First-principles data

Formula	Symmetry	System	Functional	δ(Sn) relative to CaSnO<sub>3</sub> or SnO<sub>2</sub> [mm/s]	QS(Sn) [mm/s]	EFG tensor eigenvalue V<sub>zz</sub> for Sn [×10²¹ V/m²]	Asymmetry parameter of the electric field gradient at Sn
intermetallic YPd<sub>4</sub>Sn<sub>12</sub>	Im-3	119Sn Mössbauer spectrum	DFT-r2SCAN	2.24	0.78	-8.29	0.93
Rb<sub>3</sub>Sn<sub>2</sub>I<sub>5</sub>Cl<sub>2</sub>	I4/mmm	119Sn Mössbauer spectrum	r2SCAN+rVV10	3.89	0.10	-1.18	0.00